1. surface reaction SiH3Cl_ad → SiH3_ad + Cl_ad on Si-terminated WSi2(112) (tetragonal phase) in the presence of 18.5 coadsorbed W per nm², 1.24 nm² cell: optB88-vdW//rev-vdW-DF2 (remark: the same calculation in rev-vdW-DF2 missed its lab check on clean surfaces' barriers; an adsorbed state may be short-lived; the layer is metastable; no saddle, as the path falls straight to the products; a reactant or product has no intact minimum) energy of the proposed path's top above the separately adsorbed products 1.59 eV